Q: What does r2SCAN with HSE06 band edges give for Zr<sub>Si</sub> in Ca<sub>3</sub>ZrSi<sub>2</sub>O<sub>9</sub> in P2<sub>1</sub>/c (Wyckoff 4e, x = 0.17, y = 0.62, z = 0.68)?
A: The transition level ε(0/-) measured from the VBM is 5.54 eV, the transition level ε(0/-) measured down from the CBM is 0.80 eV, the transition level ε(-/3-) measured from the VBM is 5.67 eV, the transition level ε(-/3-) measured down from the CBM is 0.66 eV, the transition level ε(3-/4-) measured from the VBM is 6.22 eV and the transition level ε(3-/4-) measured down from the CBM is 0.12 eV.

Task: estimate the r2SCAN with HSE06 band edges result for N<sub>O</sub> in strontium orthogermanate in P2<sub>1</sub>/c (Wyckoff 4e, x = 0.28, y = 0.52, z = 0.06).
Answer: transition level ε(3+/2+) measured from the VBM 0.50 eV, transition level ε(3+/2+) measured down from the CBM 5.01 eV, transition level ε(2+/+) measured from the VBM 1.10 eV, transition level ε(2+/+) measured down from the CBM 4.41 eV, transition level ε(+/0) measured from the VBM 2.11 eV and transition level ε(+/0) measured down from the CBM 3.41 eV

Task: estimate the HSE06 hybrid DFT result for the (N<sub>i</sub> + O<sub>i</sub>) complex in diamond cubic silicon.
Answer: transition level ε(+/-) measured from the VBM 1.06 eV and transition level ε(+/-) measured down from the CBM 0.08 eV

Task: estimate the HSE06 hybrid DFT result for the (Sn<sub>Hf</sub> + O<sub>i</sub>) complex in m-hafnia.
Answer: transition level ε(2+/+) measured from the VBM 0.93 eV, transition level ε(2+/+) measured down from the CBM 4.76 eV, transition level ε(+/0) measured from the VBM 1.02 eV, transition level ε(+/0) measured down from the CBM 4.66 eV, transition level ε(0/2-) measured from the VBM 2.44 eV and transition level ε(0/2-) measured down from the CBM 3.25 eV

Task: estimate the HSE06 hybrid DFT result for Vac<sub>Sn</sub> in chalcopyrite MgSnSb<sub>2</sub> (remark: further charges may be stable).
Answer: transition level ε(2+/0) measured from the VBM 0.10 eV and transition level ε(2+/0) measured down from the CBM 0.93 eV

Task: estimate the r2SCAN meta-GGA result for W on Mo's site next to a vacancy of Mo in 2H-MoS2 in P63/mmc (remark: W_Mo–v_Mo(-3) may not be converged).
Answer: transition level ε(2-/3-) measured from the VBM 1.01 eV

Q: What does r2SCAN meta-GGA give for As on C's site next to O on C's site in C in Fd-3m (remark: As_C–O_C(0) has rearranged away from the named sites; As_C–O_C(-1) is lower with its parts further apart)?
A: The transition level ε(0/-) measured from the VBM is 2.97 eV.

Q: What does r2SCAN with HSE06 band edges give for interstitial O in Ca3MgO4 in Cmmm (remark: further charges may be stable)?
A: The transition level ε(+/0) measured from the VBM is 0.17 eV, the transition level ε(+/0) measured down from the CBM is 5.44 eV, the transition level ε(0/2-) measured from the VBM is 3.40 eV and the transition level ε(0/2-) measured down from the CBM is 2.22 eV.

Task: estimate the r2SCAN with HSE06 band edges result for C<sub>O</sub> in KTP-type KSnO(PO<sub>4</sub>) (Wyckoff site 4a, x = 0.11, y = 0.82, z = 0.53).
Answer: transition level ε(2+/+) measured from the VBM 1.91 eV, transition level ε(2+/+) measured down from the CBM 3.27 eV, transition level ε(-/2-) measured from the VBM 4.94 eV and transition level ε(-/2-) measured down from the CBM 0.24 eV

Task: estimate the HSE06 hybrid DFT result for Nb<sub>i</sub> in Au<sub>3</sub>NbTe<sub>4</sub> (gold niobium telluride) in P-43m.
Answer: transition level ε(2+/+) measured from the VBM 0.16 eV, transition level ε(2+/+) measured down from the CBM 1.42 eV, transition level ε(+/0) measured from the VBM 1.09 eV, transition level ε(+/0) measured down from the CBM 0.49 eV, transition level ε(0/-) measured from the VBM 1.27 eV and transition level ε(0/-) measured down from the CBM 0.31 eV

Q: What does r2SCAN+rVV10 with HSE06 band edges give for the point defect N(Se) in BiAl₂Se₄ in P4/nnc, No. 126 (remark: further charges may be stable)?
A: The transition level ε(+/-) measured from the VBM is 0.66 eV and the transition level ε(+/-) measured down from the CBM is 2.36 eV.

Task: estimate the r2SCAN+rVV10 with HSE06 band edges result for Sn on Sb's site in Ba2InSbSe5 in Cmc21 (remark: further charges may be stable; By its imaginary polar vibration the perfect crystal would distort at 0 K, and these numbers are for the undistorted form).
Answer: transition level ε(+/-) measured from the VBM 0.60 eV and transition level ε(+/-) measured down from the CBM 0.88 eV